Simulation summary

Task: estimate the PET-OMAD-S (machine-learned potential) result for Li3HfZr2Se6 (P-31m).
Answer: speed of sound (shear waves, polycrystal) 2.412 km/s and elastic-constant Debye temperature TD 296.5 K

Task: estimate the PBEsol result for monoclinic Be3ZnSe3Te (Pm).
Answer: speed of sound (shear waves, polycrystal) 2.873 km/s and elastic-constant Debye temperature TD 353.1 K

Q: What does HSE06 give for VCr3 (Immm)?
A: The speed of sound (shear waves, polycrystal) is 3.843 km/s and the elastic-constant Debye temperature TD is 568.0 K.

Q: What does LDA give for orthorhombic In2TeS (Pmn2_1)?
A: The speed of sound (shear waves, polycrystal) is 1.759 km/s and the elastic-constant Debye temperature TD is 194.4 K.